## bare W(110) surface, MoCl5 adsorbed on a full inhibitor layer of trimethylamine (bound by NMe3 → C3H8N* + ½ H2; 3.4 per nm²), supercell area 1.48 nm², p_gas = 10 Pa
transition-state theory on optB88-vdW//r2SCAN+rVV10 results
remark: not checked against measurements; with estimated vibrations
log10 θeq of the intact molecule at 400 °C, neglecting reactions: 0.0

## bare Ru(0001) surface, bis(2,4-dimethylpentadienyl)ruthenium adsorbed, supercell area 1.01 nm², p_gas = 10 Pa
transition-state theory on optB88-vdW//r2SCAN+rVV10 results
remark: not checked against measurements; crowded by its periodic images; the adsorbed molecule has a nearly broken bond
log10 θeq of the intact molecule at 250 °C, neglecting reactions: 0.0